yttrium scandium sulfide (Y<sub>4</sub>ScS<sub>7</sub>) (space group Cm) by r2SCAN meta-GGA → elastic constant C<sub>44</sub> 31.5 GPa, elastic constant C<sub>55</sub> 38.3 GPa, elastic constant C<sub>66</sub> 59.8 GPa, elastic constant C<sub>15</sub> -6.1 GPa, elastic constant C<sub>25</sub> -1.8 GPa, elastic constant C<sub>35</sub> 1.6 GPa
NiO<sub>10</sub>P<sub>2</sub>Ti<sub>2</sub> (space group P2<sub>1</sub>/c) by r2SCAN+U → modulus of elasticity in shear 64.4 GPa, elastic modulus (E) 163 GPa, negative ratio of transverse to axial strain 0.26, ρ 3.63 g/cm³, bulk modulus B 107 GPa, universal anisotropy factor A<sub>U</sub> 0.46
BaPd2Ga2Al (space group Cmcm) by r2SCAN meta-GGA → elastic constant C<sub>44</sub> 48.5 GPa, elastic constant C<sub>55</sub> 30.4 GPa, elastic constant C<sub>66</sub> 40.3 GPa
potassium cerium yttrium sulfide (K<sub>3</sub>CeY<sub>2</sub>S<sub>6</sub>) (space group C2/m) by HSE06 hybrid DFT → calculated VBM–CBM gap 2.94 eV